First-principles data

AgSeO2F (space group P21/m) by GGA-PBEsol -> average electron effective mass 1.16 m_0
CdZn5Se2Te4 (space group P3m1) by HSE -> average electron effective mass 0.13 m_0
LiYbTe2 (space group Fd-3m) by MS2 -> average electron effective mass 0.35 m_0
C24H28N2O4 (space group C2/c) by vdW-DF-cx -> average electron effective mass 1.85 m_0
CI4 (space group I-42m) by LDA (remark: doubtful: it relaxed to a cell whose proportions differ from the given one's by over 8%) -> average electron effective mass 0.50 m_0
LiZrPtGa (space group F-43m) by r²SCAN -> average electron effective mass 1.85 m_0
CuC2N3 (space group Cmcm), +2% uniaxial strain along [001] by r²SCAN+D3(BJ) -> average electron effective mass 0.36 m_0
Cs3SO4H (space group P-43m), -1% uniaxial strain along [111] by GGA-PBEsol -> average electron effective mass 0.52 m_0
Ga5Al3TeSe7 (space group P3m1), -1.5% biaxial strain in the (0001) plane by LDA -> average electron effective mass 0.53 m_0
HgSnSe (space group R3m) by r²SCAN -> average electron effective mass 0.58 m_0
orthorhombic BeSiN2 (space group Pna21), -0.5% biaxial strain in the (010) plane by HSE -> average electron effective mass 0.45 m_0
SnH3Cl (space group Cmc21) by r²SCAN+rVV10 -> average electron effective mass 0.51 m_0